r2SCAN meta-GGA predicts that intermetallic Ni3Pt2Ga10 (#166) has a ρ of 8.82 g cm⁻³, a decomposition energy ΔE_d (compound minus competing phases) of 29 meV/atom, a cohesion energy of 4.02 eV atom⁻¹ and a density of states at the Fermi energy of 0.36 per eV per atom.

r2SCAN meta-GGA predicts that NaRh2B2 (sodium rhodium boride) (#70) has a ρ of 5.95 g cm⁻³, a cohesion energy of 5.20 eV atom⁻¹ and a density of states at the Fermi energy of 0.212 per eV per atom.

r2SCAN meta-GGA gives SmCu(CN2)2 (#166) a ρ of 3.69 g cm⁻³ and a decomposition energy ΔE_d (compound minus competing phases) of 215 meV/atom.

r2SCAN+rVV10 gives LiGeSi2As3 (#12) a ρ of 3.77 g cm⁻³, a decomposition energy ΔE_d (compound minus competing phases) of 26 meV/atom and a cohesion energy of 3.72 eV atom⁻¹.